DFT results

r2SCAN on r2SCAN+rVV10 geometries run on amine-functionalized monoclinic HfO2(001) bearing 3.8 bridging NH2 and 3.8 bridging OH groups per square nanometer, O atom (in HO2; bonded to H and O; donating an H bond to O) of reacted O3 (split into HO2 (with H from the slab, on Hf) and H2NO (with NH2 from the slab, with no bond to the surface)), 0.95 nm⁻² coverage (remark: the surface is metastable, as it has a lower form; other products may be lower; less sure, as electrons probably drifted into a level that the hole pulls down) finished: Bader charge of O (with the core hole, counting its charge) = -0.36 e, adsorbate's gain of Bader electrons with the core hole (which overstates the charge transfer) = 0.34